Q: What does DFT (PBEsol) give for the (101) facet of TlAlPo₂ (I4/mcm) (5.4 Å slab)?
A: The IP is 4.7 eV.